wurtzite AlN (space group P63mc), potassium on the aluminum site, charge +1, spin 3/2, about C3v symmetry, nucleus: N with 4 Al at 1.90 to 1.97 Å and 1 K at 2.92 Å, 3.19 Å from the atom with the most spin; HSE (remark: a state with opposed spins is lower; the ground state is unsure); principal component of A(¹⁴N) with the smallest absolute value: 0.65 MHz; ¹⁴N A-tensor eigenvalue of intermediate magnitude: 0.65 MHz; largest-magnitude principal value of the ¹⁴N hyperfine tensor: 1.10 MHz; core contribution to A_iso(¹⁴N): -0.40 MHz